DFT results

At the r2SCAN level, hexagonal RuZrSi (P-62m) shows a DOS near E_F (about ±0.2 eV) of 0.403 states/eV per atom.
At the optB88-vdW level, orthorhombic TiZrPbSnO6 (Imm2) (remark: doubtful) shows a CBM effective mass of 0.99 m_0.
At the PET-OMat-S (machine-learned potential) level, tetragonal Bi4MnScCa2 (P-4m2) (remark: without LO-TO splitting) shows a maximum zone-center phonon frequency (no LO-TO splitting) of 209 cm^-1.
According to r2SCAN, trigonal Zn3PbS4 (P3m1) (remark: without LO-TO splitting) has a maximum zone-center phonon frequency (no LO-TO splitting) of 336 cm^-1.
According to mBJ, cubic KNaSbNbO6 (F-43m) (biaxially strained by +1.5% in the (110) plane) (remark: doubtful) has a CBM effective mass of 0.34 m_0.
According to PET-OMat-S (machine-learned potential), orthorhombic GeSSe (Imma) has an E_form of -0.15 eV per atom.
At the PBEsol level, TeSe5 (P1) (remark: doubtful) shows a mean clamped-ion dielectric constant of 32.20 and a polarization-averaged long-wavelength refractive index of 5.675.
According to PET-OMat-S (machine-learned potential), orthorhombic NbTa2CN2 (Imm2) (biaxially strained by +2% in the (001) plane) has an energy difference ΔE with respect to the unstrained lattice of 15.30 meV/atom and a direction-averaged in-plane stress σ_ip (positive for tension) of 9.853 GPa.
At the PET-MAD-S 1.6 (machine-learned potential) level, Al3NP2 (P3m1) shows an E_form of -0.71 eV per atom.
At the vdW-DF-cx level, monoclinic HfO2 (biaxially strained by +1.5% in the (001) plane) shows a CBM effective mass of 1.32 m_0.
According to SevenNet-0 (machine-learned potential), hexagonal Ni6LiP4 (P-6m2) has a compression modulus of 174 GPa.
According to MEAM (force field), rhombohedral Fe5Mn2 (R-3m) (+1.5% uniaxial deformation along [0001]) has an energy difference ΔE with respect to the unstrained lattice of 1.551 meV/atom and a uniaxial tensile stress (negative in compression) of 2.798 GPa.